First-principles data

Calculations on a tetragonal CoRu4Hf5(1 0 1) slab (space group P4/mmm, tetragonal) (12.5 Å thick) with r2SCAN yield a near-Fermi-level density of states (DOS, window half-width ≈ 0.2 eV) of 0.433 states/eV per atom. With PBEsol, we obtain for ZrAu (space group P4/nmm) a near-Fermi-level density of states (DOS, window half-width ≈ 0.2 eV) of 0.535 states/eV per atom and a mean magnitude of the group velocity on the Fermi surface of 5.026 10⁵ m/s. Calculations on a hexagonal Cu4ScLa(10-10) slab (space group P6/mmm, hexagonal) (11.0 Å thick) with PBEsol yield a near-Fermi-level density of states (DOS, window half-width ≈ 0.2 eV) of 0.778 states/eV per atom. Calculations on a slab model of the (100) surface of PdLa3 (≈7-Å-thick layer) with HSE06 yield a near-Fermi-level density of states (DOS, window half-width ≈ 0.2 eV) of 0.982 states/eV per atom. With LDA, we obtain for tetragonal Co3Ir2 (space group I4/mmm, tetragonal) a near-Fermi-level density of states (DOS, window half-width ≈ 0.2 eV) of 1.228 states/eV per atom, a spin polarisation near the Fermi level of -24.44 % and a maximum spin magnetic moment on a single atom of 1.603 μB. With PBEsol, we obtain for a tetragonal NiRu2Sc3(1 1 0) slab (space group P4/mmm, tetragonal) (4.5 Å thick) a near-Fermi-level density of states (DOS, window half-width ≈ 0.2 eV) of 0.811 states/eV per atom. With vdW-DF2, we obtain for a monoclinic Al8Nb3(1 0 0) slab (space group C2/m, monoclinic) (4.6 Å thick) a near-Fermi-level density of states (DOS, window half-width ≈ 0.2 eV) of 0.483 states/eV per atom. Calculations on the (11-20) surface of TaCrAlC (space group P-6m2) (6.0 Å film) with HSE06 yield a near-Fermi-level density of states (DOS, window half-width ≈ 0.2 eV) of 0.280 states/eV per atom, a spin polarisation near the Fermi level of 2.90 % and a maximum spin magnetic moment on a single atom of 2.906 μB. With HSE12s, we obtain for a (110) film of Sc4RhGa3 (about 9 Å thick, with Sn for the outermost Ga) a near-Fermi-level density of states (DOS, window half-width ≈ 0.2 eV) of 0.642 states/eV per atom. With HSE12s, we obtain for an orthorhombic Zn3Zr2(1 0 0) slab (space group Fdd2, orthorhombic) (4.6 Å thick) a near-Fermi-level density of states (DOS, window half-width ≈ 0.2 eV) of 0.725 states/eV per atom. Calculations on the (110) surface of CuAuSn (space group F-43m) (8.6 Å film) with TM (remark: doubtful) yield a near-Fermi-level density of states (DOS, window half-width ≈ 0.2 eV) of 0.359 states/eV per atom. With LDA, we obtain for a two-dimensional structure of monoclinic PtTaSe3Te (space group Cm, monoclinic) (4 layers thick) a near-Fermi-level density of states (DOS, window half-width ≈ 0.2 eV) of 0.560 states/eV per atom. Calculations on Mg4AlSn (space group P4/mmm) with HSE06 yield a near-Fermi-level density of states (DOS, window half-width ≈ 0.2 eV) of 0.262 states/eV per atom. With v2-sregTM, we obtain for hexagonal Cu2AuY3Mg3 (space group P-62m, hexagonal) a near-Fermi-level density of states (DOS, window half-width ≈ 0.2 eV) of 0.906 states/eV per atom. Calculations on a slab model of the (100) surface of Sn2ZnLu (≈8-Å-thick layer) with LDA (remark: doubtful) yield a near-Fermi-level density of states (DOS, window half-width ≈ 0.2 eV) of 0.635 states/eV per atom. With HSE06, we obtain for a monoclinic PdTe5(1 0 0) slab (space group P2/m, monoclinic) (15.3 Å thick) a near-Fermi-level density of states (DOS, window half-width ≈ 0.2 eV) of 0.397 states/eV per atom. With HISS, we obtain for an AlB2-type TaB2(10-11) slab (space group P6/mmm, hexagonal) (16.6 Å thick) a near-Fermi-level density of states (DOS, window half-width ≈ 0.2 eV) of 0.215 states/eV per atom. With HSE06, we obtain for a slab model of the (111) surface of Ni6Y2B (thickness t ≈ 9 Å (ordered-cell indices)) a near-Fermi-level density of states (DOS, window half-width ≈ 0.2 eV) of 0.394 states/eV per atom. Calculations on a tetragonal AgTaHf(1 0 0) slab (space group P4/nmm, tetragonal) (13.5 Å thick) with PBEsol yield a near-Fermi-level density of states (DOS, window half-width ≈ 0.2 eV) of 0.921 states/eV per atom. With mBEEF, we obtain for a tetragonal Ni5Pt(1 0 1) slab (space group P4/mmm, tetragonal) (12.5 Å thick) a near-Fermi-level density of states (DOS, window half-width ≈ 0.2 eV) of 0.659 states/eV per atom, a spin polarisation near the Fermi level of -46.33 % and a maximum spin magnetic moment on a single atom of 1.039 μB. With r2SCAN, we obtain for a rhombohedral PdPt2Co(11-20) slab (space group R-3m, rhombohedral) (6.8 Å thick) a near-Fermi-level density of states (DOS, window half-width ≈ 0.2 eV) of 0.892 states/eV per atom, a spin polarisation near the Fermi level of -37.87 % and a maximum spin magnetic moment on a single atom of 2.248 μB. With PBEsol, we obtain for a rhombohedral TiCaSb2(11-20) slab (space group R3m, rhombohedral) (6.0 Å thick) a near-Fermi-level density of states (DOS, window half-width ≈ 0.2 eV) of 0.621 states/eV per atom. With r2SCAN, we obtain for hexagonal AlPt2Y3Mg3 (space group P-62m, hexagonal) a near-Fermi-level density of states (DOS, window half-width ≈ 0.2 eV) of 0.670 states/eV per atom. With HSE06, we obtain for a tetragonal CuIr2Nb(1 0 0) slab (space group I4/mmm, tetragonal) (3.9 Å thick) a near-Fermi-level density of states (DOS, window half-width ≈ 0.2 eV) of 0.681 states/eV per atom. Calculations on the (100) surface of ScRhCu2 (space group I4/mmm) (3.7 Å film) with HSE06 yield a near-Fermi-level density of states (DOS, window half-width ≈ 0.2 eV) of 0.256 states/eV per atom. With r2SCAN, we obtain for hexagonal Zn3Au2PdZr3 (space group P-62m, hexagonal) a near-Fermi-level density of states (DOS, window half-width ≈ 0.2 eV) of 0.547 states/eV per atom. With N12, we obtain for a (001) film of CaPd2Sn (about 11 Å thick (on the ordered crystal's own axes), with Mg for the outermost Ca) a near-Fermi-level density of states (DOS, window half-width ≈ 0.2 eV) of 0.446 states/eV per atom. With PBEsol, we obtain for a hexagonal Zn6Pt3Ba2(10-10) slab (space group P-62m, hexagonal) (13.5 Å thick) a near-Fermi-level density of states (DOS, window half-width ≈ 0.2 eV) of 0.449 states/eV per atom. With r2SCAN+D3(BJ)-ATM, we obtain for trigonal SnAg6Sr2 (space group P-3m1, trigonal) a near-Fermi-level density of states (DOS, window half-width ≈ 0.2 eV) of 0.431 states/eV per atom. Calculations on a cubic Tl3Ca(1 1 1) slab (space group Pm-3m, cubic) (16.5 Å thick) with LDA (remark: doubtful) yield a near-Fermi-level density of states (DOS, window half-width ≈ 0.2 eV) of 0.652 states/eV per atom. Calculations on a tetragonal TaMgN2(1 0 1) slab (space group I4_1/amd, tetragonal) (11.5 Å thick) with r2SCAN yield a near-Fermi-level density of states (DOS, window half-width ≈ 0.2 eV) of 0.249 states/eV per atom. Calculations on a slab model of the (100) surface of MnScSi (ca. 8 Å thick, in the ordered crystal's own setting, outermost Mn sites occupied by Fe) with r2SCAN yield a near-Fermi-level density of states (DOS, window half-width ≈ 0.2 eV) of 0.554 states/eV per atom, a spin polarisation near the Fermi level of -26.94 % and a maximum spin magnetic moment on a single atom of 2.575 μB.